DFT results

r2SCAN meta-GGA predicts that N diffusion along the fcc Cu Σ3[1-10](112) STGB (remark: this method missed its lab check) has an interstitial N migration energy along [1-10] of 0.34 eV.
r2SCAN meta-GGA predicts that N diffusion along the (10-12)[1-210] symmetric tilt grain boundary in hcp Ru (remark: this method missed its lab check) has an interstitial N migration energy along [1-210] of 0.76 eV and an interstitial N migration energy along [10-1-1] of 1.96 eV.